compound	system	method	remark	result
amorphous In-Ga-Zn oxide (In:Ga:Zn = 2:1:1)	O atom (of those within 4 Å) whose 1s level changes most at an O vacancy holding two H (charge 0)	DFT (r2SCAN)	such values missed their lab check; a learned potential made the glass; some sites include a lasting rearrangement of the glass	average absolute ¹⁷O quadrupole coupling constant C_Q for 8 sites 2.66 MHz; lowest absolute value of C_Q(¹⁷O) across 8 sites 1.51 MHz; ¹⁷O C_Q magnitude (max of 8 sites) 4.50 MHz; standard deviation (1σ) of the magnitude of the ¹⁷O quadrupolar coupling constant C_Q over 8 sites 0.96 MHz
amorphous In2O3	hydroxyl's O at interstitial H (charge -1; with two electrons trapped on metals)	LAK on r2SCAN geometries	such values missed their lab check; a learned potential made the glass; most sites may ionize in a larger cell; some sites aren't minima in HSE06; most sites include a lasting rearrangement of the glass; most sites are probably less stable than at charge +1	average absolute ¹⁷O quadrupole coupling constant C_Q for 35 sites 5.36 MHz; lowest absolute value of C_Q(¹⁷O) across 35 sites 2.84 MHz; ¹⁷O C_Q magnitude (max of 35 sites) 7.26 MHz; standard deviation (1σ) of the magnitude of the ¹⁷O quadrupolar coupling constant C_Q over 35 sites 1.19 MHz; ¹⁷O quadrupole coupling constant magnitude C_Q averaged over the 4 sites where the ¹⁷O bonds to 2 In 6.07 MHz; ¹⁷O quadrupole coupling constant magnitude C_Q averaged over the 30 sites where the ¹⁷O bonds to 3 In 5.31 MHz
amorphous InGaZnO4 quenched at 3 K/ps	hydroxyl's O at interstitial H (charge -1; with two electrons trapped on metals)	DFT (r2SCAN)	such values missed their lab check; a learned potential made the glass; some sites may ionize in a larger cell; some sites aren't minima in HSE06; most sites include a lasting rearrangement of the glass; most sites are probably less stable than at charge +1	average absolute ¹⁷O quadrupole coupling constant C_Q for 33 sites 5.58 MHz; lowest absolute value of C_Q(¹⁷O) across 33 sites 3.09 MHz; ¹⁷O C_Q magnitude (max of 33 sites) 7.65 MHz; standard deviation (1σ) of the magnitude of the ¹⁷O quadrupolar coupling constant C_Q over 33 sites 1.14 MHz; mean abs(C_Q) of ¹⁷O bonded to 1 Ga and 1 Zn (4 sites) 6.19 MHz; mean abs(C_Q) of ¹⁷O bonded to 2 In and 1 Zn (4 sites) 4.83 MHz
amorphous oxide with a metal composition of In:Ga:Zn = 1:1:2	hydroxyl's O at interstitial H (charge +1)	LAK on r2SCAN geometries	such values missed their lab check; a learned potential made the glass; some sites include a lasting rearrangement of the glass	average absolute ¹⁷O quadrupole coupling constant C_Q for 34 sites 5.70 MHz; lowest absolute value of C_Q(¹⁷O) across 34 sites 3.02 MHz; ¹⁷O C_Q magnitude (max of 34 sites) 7.35 MHz; standard deviation (1σ) of the magnitude of the ¹⁷O quadrupolar coupling constant C_Q over 34 sites 1.12 MHz; mean abs(C_Q) of ¹⁷O bonded to 2 In and 1 Zn (7 sites) 5.71 MHz
amorphous oxide with a metal composition of In:Ga:Zn = 10:1:1	hydroxyl's O at interstitial H (charge -1; with two electrons trapped on metals)	HSE06 on r2SCAN geometries	such values missed their lab check; a learned potential made the glass; most sites may ionize in a larger cell; some sites aren't minima in HSE06; most sites include a lasting rearrangement of the glass; most sites are probably less stable than at charge +1	mean abs(C_Q) of ¹⁷O bonded to 2 In and 1 Zn (8 sites) 5.46 MHz; ¹⁷O quadrupole coupling constant magnitude C_Q averaged over the 10 sites where the ¹⁷O bonds to 3 In 5.36 MHz
amorphous InGaO_x (In/Ga = 1/5)	O atom (of those within 4 Å) whose 1s level changes most at an O vacancy holding one H (charge +1)	HSE06 on r2SCAN geometries	such values missed their lab check; a learned potential made the glass; some sites aren't minima in HSE06; some sites include a lasting rearrangement of the glass	average absolute ¹⁷O quadrupole coupling constant C_Q for 24 sites 5.44 MHz; lowest absolute value of C_Q(¹⁷O) across 24 sites 1.82 MHz; ¹⁷O C_Q magnitude (max of 24 sites) 7.02 MHz; standard deviation (1σ) of the magnitude of the ¹⁷O quadrupolar coupling constant C_Q over 24 sites 1.30 MHz; ¹⁷O quadrupole coupling constant magnitude C_Q averaged over the 11 sites where the ¹⁷O bonds to 3 Ga 5.66 MHz; mean abs(C_Q) of ¹⁷O bonded to 1 In and 2 Ga (10 sites) 5.96 MHz
amorphous oxide with a metal composition of In:Ga:Zn = 1:2:1	O atom (of those within 4 Å) whose 1s level changes most at an O vacancy holding one H (charge +1)	LAK on r2SCAN geometries	such values missed their lab check; a learned potential made the glass; some sites include a lasting rearrangement of the glass	average absolute ¹⁷O quadrupole coupling constant C_Q for 24 sites 4.30 MHz; lowest absolute value of C_Q(¹⁷O) across 24 sites 1.69 MHz; ¹⁷O C_Q magnitude (max of 24 sites) 6.35 MHz; standard deviation (1σ) of the magnitude of the ¹⁷O quadrupolar coupling constant C_Q over 24 sites 1.50 MHz; mean abs(C_Q) of ¹⁷O bonded to 2 Ga and 1 Zn (5 sites) 5.11 MHz; mean abs(C_Q) of ¹⁷O bonded to 2 In and 1 Ga (3 sites) 5.31 MHz
amorphous oxide with a metal composition of In:Ga:Zn = 1:1:4	O atom (of those within 4 Å) whose 1s level changes most at interstitial H (charge -1)	DFT (r2SCAN)	such values missed their lab check; a learned potential made the glass; some sites include a lasting rearrangement of the glass; most sites probably have a lower form	mean abs(C_Q) of ¹⁷O bonded to 1 In and 3 Zn (5 sites) 2.88 MHz
amorphous InGaO_x (In/Ga = 1/2)	O atom (of those within 4 Å) whose 1s level changes most at an O vacancy holding one H (charge +1)	LAK on r2SCAN geometries	such values missed their lab check; a learned potential made the glass; some sites aren't minima in HSE06; some sites include a lasting rearrangement of the glass	average absolute ¹⁷O quadrupole coupling constant C_Q for 24 sites 4.56 MHz; lowest absolute value of C_Q(¹⁷O) across 24 sites 2.01 MHz; ¹⁷O C_Q magnitude (max of 24 sites) 6.39 MHz; standard deviation (1σ) of the magnitude of the ¹⁷O quadrupolar coupling constant C_Q over 24 sites 1.19 MHz; ¹⁷O quadrupole coupling constant magnitude C_Q averaged over the 6 sites where the ¹⁷O bonds to 3 Ga 5.18 MHz; mean abs(C_Q) of ¹⁷O bonded to 2 In and 1 Ga (3 sites) 5.13 MHz
amorphous oxide with a metal composition of In:Ga:Zn = 3:2:1	O atom (of those within 4 Å) whose 1s level changes most at interstitial H (charge -1)	HSE06 on r2SCAN geometries	such values missed their lab check; a learned potential made the glass; some sites aren't minima in HSE06; some sites include a lasting rearrangement of the glass; most sites probably have a lower form	mean abs(C_Q) of ¹⁷O bonded to 3 In and 1 Zn (6 sites) 2.31 MHz
amorphous In-Ga oxide (In:Ga = 3:1)	O atom (of those within 4 Å) whose 1s level changes most at an O vacancy holding one H (charge +1)	DFT (r2SCAN)	such values missed their lab check; a learned potential made the glass; some sites aren't minima in HSE06; some sites include a lasting rearrangement of the glass	average absolute ¹⁷O quadrupole coupling constant C_Q for 24 sites 3.37 MHz; lowest absolute value of C_Q(¹⁷O) across 24 sites 0.93 MHz; ¹⁷O C_Q magnitude (max of 24 sites) 6.83 MHz; standard deviation (1σ) of the magnitude of the ¹⁷O quadrupolar coupling constant C_Q over 24 sites 1.62 MHz; mean abs(C_Q) of ¹⁷O bonded to 2 In and 1 Ga (4 sites) 4.74 MHz; ¹⁷O quadrupole coupling constant magnitude C_Q averaged over the 4 sites where the ¹⁷O bonds to 3 In 5.15 MHz
amorphous form of Ga2O3	O atom (of those within 4 Å) whose 1s level changes most at an O vacancy holding one H (charge +1)	DFT (r2SCAN)	such values missed their lab check; a learned potential made the glass; some sites include a lasting rearrangement of the glass	average absolute ¹⁷O quadrupole coupling constant C_Q for 24 sites 5.66 MHz; lowest absolute value of C_Q(¹⁷O) across 24 sites 2.50 MHz; ¹⁷O C_Q magnitude (max of 24 sites) 7.37 MHz; standard deviation (1σ) of the magnitude of the ¹⁷O quadrupolar coupling constant C_Q over 24 sites 1.06 MHz